First-principles data

Within r²SCAN+rVV10, wurtzite-stannite SnHgAg2S4 is found to have an electron band mass of 0.10 m₀. TiRuRhGa [F-43m] was studied in DFT-r2SCAN, where its density of states at the Fermi energy equals 0.065 per eV per atom. Within DFT-HSE06, FeMg3O4 [Fmmm, #69] is found to have a theoretical energy gap of 3.33 eV. Ru7W [P-6m2, #187] was studied in DFT-r2SCAN, where its spectral width of the hyperbolic regime equals 0.00 eV and its average interband dielectric loss factor ε″ over the 800–2500 nm band equals 61. Li2ZnSe2 [P3m1] was studied in r²SCAN+rVV10 shifted to the HSE06 gap, where its refractive index perpendicular to the c axis at 589 nm equals 2.47 and its index of refraction along c at a wavelength of 589 nm equals 2.49. Within r²SCAN+rVV10, TaCuK2S4 [Fddd, #70] is found to have a single-crystal elastic constant C11 of 90.9 GPa, a single-crystal elastic constant C12 of 14.3 GPa, a single-crystal elastic constant C13 of 14.0 GPa, a single-crystal elastic constant C22 of 35.4 GPa, a single-crystal elastic constant C23 of 10.8 GPa and a single-crystal elastic constant C33 of 38.3 GPa. CaYNi4P4 [P4/mmm] was studied in DFT-r2SCAN, where its density of states at the Fermi energy equals 0.36 per eV per atom. OsCuBa2O6 [I4/mmm, #139] was studied in DFT-r2SCAN, where its local magnetic moment on Cu equals 0.60 μB and its local magnetic moment on Os equals 0.78 μB. Within DFT-r2SCAN, Sn-119 Mossbauer data on SnInF7 [P21/c, #14] is found to have a Sn isomer shift δ (vs. CaSnO3 or SnO2) of -0.39 mm/s, a tin quadrupole splitting Δ of 0.20 mm/s, a Vzz(Sn) of -2.32 ×10²¹ V/m² and a Sn quadrupolar asymmetry parameter ηQ of 0.56. C10H4Cl2N4S4 [P21/c, #14] was studied in r²SCAN+rVV10, where its Vzz(Cl) equals 36.6 ×10²¹ V/m², its Cl quadrupolar asymmetry parameter ηQ equals 0.18, its modulus of the chlorine nuclear quadrupole coupling e²Qq/h equals 72.4 MHz and its highest pure quadrupole resonance frequency of chlorine equals 36.4 MHz. Within r²SCAN shifted to the HSE06 gap, Ba2BN2Cl [I4132, #214] is found to have a direct optical absorption onset E_onset at 10 μm⁻¹ of 4.49 eV, a direct-transition absorption coefficient α(589 nm) of 0.00 per μm and a maximum theoretical PV efficiency for a 0.5-micrometer-thick absorber (direct absorption only) of 0.0 %. Ni2La3Ca2 [C2/m, #12] was studied in DFT-r2SCAN, where its mean net atomic charge of Ca from Bader analysis equals 1.13 e, its mean net atomic charge of La from Bader analysis equals 0.48 e and its mean net atomic charge of Ni from Bader analysis equals -1.85 e. Be2EuK2F8 [R-3m, #166] was studied in r²SCAN+SOC, where its spin-only magnetisation equals 0.48 T. Within r²SCAN+rVV10, PbH2F14As2 [P-1, #2] is found to have a cell volume per atom of 13.6 Å^3/atom. cubic RuSrO3 [Pm-3m, #221] was studied in DFT-r2SCAN, where its reflectivity at 450 nm equals 21 %, its reflectivity at 550 nm equals 12 %, its reflectivity at 633 nm equals 5 % and its reflectivity at 650 nm equals 4 %. AuPd2Y5 [I4/mcm, #140] was studied in DFT-r2SCAN, where its n(Y 4d) per atom summed over filled states equals 2.0, its barycentre of the filled part of the Y 4d band referenced to the Fermi energy equals -1.86 eV, its n(Pd 4d) per atom summed over filled states equals 9.3, its barycentre of the filled part of the Pd 4d band referenced to the Fermi energy equals -3.75 eV, its n(Au 5d) per atom summed over filled states equals 9.6 and its barycentre of the filled part of the Au 5d band referenced to the Fermi energy equals -4.86 eV. Within DFT-r2SCAN, GaMg3Sr [P21/m, #11] is found to have a rigidity modulus of 23.7 GPa, a Young's modulus E of 57.8 GPa, a transverse contraction ratio of 0.22, a crystal density of 2.90 g cm⁻³, a bulk modulus (K) of 34.6 GPa and a universal elastic anisotropy index of 0.61. Within DFT-HSE06, GaHg2NaCl4 [P1, #1] is found to have a theoretical energy gap of 2.86 eV. Within r²SCAN+rVV10 shifted to the HSE06 gap, Cm2SnI2 [P-3m1, #164] is found to have a theoretical absorption onset relative to the band gap of 0.28 eV, a direct optical absorption onset E_onset at 10 μm⁻¹ of 0.72 eV, a direct-transition absorption coefficient α(589 nm) of 25 per μm and a maximum theoretical PV efficiency for a 0.5-micrometer-thick absorber (direct absorption only) of 5.1 %. Mo4W4Ta [I4/mmm, #139] was studied in DFT-r2SCAN, where its theoretical Eg^SOC equals 0.00 eV. MnCaNaCl5 [C2/c, #15] was studied in r²SCAN+U+rVV10, where its mean combined spin moment of each Mn atom and the polarization it induces equals 5 μB. Within r²SCAN+U shifted to the HSE06 gap, CaMn3O(PO4)3 [P21/m] is found to have a n (λ = 589 nm, E at 21° to a) of 1.81, a refractive index at 589 nm for light polarized along b of 2.04 and an index of refraction at 589 nm for light polarized 29° from the c-axis of 2.06. Cu3Ca2Ge [P63/mmc, #194] was studied in DFT-r2SCAN, where its maximum ρλ over the transport axes equals 21.3 ×10⁻¹⁶ Ω m². Within DFT-r2SCAN, SnGaBa [P63/mmc, #194] is found to have a 400–700 nm absorption cross section per volume of a sphere in water in the small-particle limit of 12 μm²/μm³ and a 700–1350 nm absorption cross section per volume of a sphere in water in the small-particle limit of 7.7 μm²/μm³.